Simulation summary

crystal; space group; case; theory; remark; result
tetragonal Li2InGaSe4; I-42m, tetragonal; -; DFT (LDA); -; V/N 22.4 A^3/atom
Zr2OsCo; R-3m; +3% biaxial strain in the (110) plane; DFT (r2SCAN); not the ground state; "density of states N(E) averaged over approximately E_F ± 0.4 eV 0.524 states/eV per atom; largest local magnetic moment (spin contribution) 1.649 μ_B; E(ε) − E(0) 24.88 meV per atom; half-trace of the in-plane stress tensor (compression negative) 7.346 GPa"
cubic Mn3B7O13Br; -; moments aligned ↑↑↓; TASK; -; largest local magnetic moment (spin contribution) 4.645 μ_B
tetragonal Ca2LuPt7P3; I-4m2, tetragonal; -; vdW-DF-cx; -; density of states N(E) averaged over approximately E_F ± 0.4 eV 0.313 states/eV per atom
Ca2Zn5Al2; P4/mmm; -; DFT (LDA); doubtful; density of states N(E) averaged over approximately E_F ± 0.2 eV 0.403 states/eV per atom
rhombohedral Pb3SnMgTe5; R3m, rhombohedral; -3% [11-20] uniaxial strain; PET-OMAD-S (machine-learned potential); -; V/N 31.1 A^3/atom
ScZrCoZn; P4mm; -; DFT (r2SCAN); -; total magnetic moment per atom 0.20 μB per atom
monoclinic K3BP2; C2/c, monoclinic; -; DFT-PBEsol; -; enthalpy of formation -0.37 eV/atom